C₂H₃As (space group #36); LDA; harmonic mean of the directional hole effective masses: 1.499 m₀
Mg₂LaZnAs₃ (space group #194); GGA-PBEsol; harmonic mean of the directional hole effective masses: 0.155 m₀
K₂Te₅ (space group #12); HLE17; harmonic mean of the directional hole effective masses: 0.452 m₀
4H-zinc monosulfide (space group #186); GGA-PBEsol; harmonic mean of the directional hole effective masses: 0.391 m₀; vs experimental value: ZnS (phase not stated): hole mass = 0.58 m_e
Cs3SO4H (space group P-43m), on the lattice of Cs3SO4F; MGGAC; harmonic mean of the directional hole effective masses: 0.650 m₀
Cs₃Na₆SbAs₂O₁₂ (space group #23); r²SCAN (remark: doubtful); harmonic mean of the directional hole effective masses: 2.280 m₀
Pb₅HgSe₃Te₃ (space group #156); EV93; harmonic mean of the directional hole effective masses: 0.288 m₀
ordered Cs₀.₅Na₀.₅Br (space group #129), (001) in-plane biaxial strain of +1.5%, no out-of-plane cell relaxation; optB88-vdW (remark: doubtful); harmonic mean of the directional hole effective masses: 1.415 m₀
MgSnSeTe (space group #186); GLLB-SC; harmonic mean of the directional hole effective masses: 0.506 m₀
dipotassium pentaselenide (K₂Se₅) (space group #12); GGA-PBEsol; harmonic mean of the directional hole effective masses: 0.409 m₀
SnGe3Se3Te (space group Pm), +2.4% biaxial strain in the (001) plane; LDA; harmonic mean of the directional hole effective masses: 0.499 m₀
tungsten(IV) telluride (WTe₂) (space group #187), (0001) in-plane biaxial strain of -1.5%, no out-of-plane cell relaxation; r²SCAN; harmonic mean of the directional hole effective masses: 0.624 m₀